[r2SCAN meta-GGA] TiHfN2 in R-3m, at 6 GPa: lattice parameter along the a axis = 3.095 Å, unit-cell edge length c = 15.00 Å, D_calc = 10.18 g/cm³, ⟨dNN⟩ = 2.171 Å, minimum first-shell coordination distance d_min of Hf = 2.201 Å, longest Hf–neighbour distance in the first coordination sphere = 2.201 Å
[DFT (PBEsol)] SrAg2S2 in C2/c, no. 15 (remark: doubtful: it relaxed to a cell whose proportions differ from the given one's by over 8%): electron effective mass = 0.24 mₑ